an overlayer of H atoms on the mixed Ni/Si termination of NiSi(010) (axes chosen so that b < a < c) (periodic surface cell of 1.16 square nanometres) was studied in r2SCAN+rVV10//rev-vdW-DF2 (remark: not checked against measurements; the surface itself rearranges; at best metastable in rev-vdW-DF2; may be far too high, as forms that rebuild the surface were set aside), where its integral formation energy per adsorbate at 20.8 nm⁻², referred to gaseous H₂ equals -0.15 eV.

the wet-etch step in which HF and H₃O⁺ in water jointly break the Ge-O bond of the SiGe cluster model GeH₂(SiH₃)-OH (3 extra explicit H2O, [preassociated etchant] = 1 M, associative mechanism) was studied in ωB97M-V/SMD//B3LYP-D4 (remark: this method missed its lab check; no saddle was found, so a constrained structure stands in for it), where its activation free energy ΔG‡ from the isolated reactants to TS1 at 25 °C (H transfer with formation of the Ge-F bond) equals 26.0 kJ mol⁻¹ and its Gibbs free energy of TS2 (Ge–O bond cleavage) relative to the separated reactants at 25 °C equals 12.9 kJ mol⁻¹.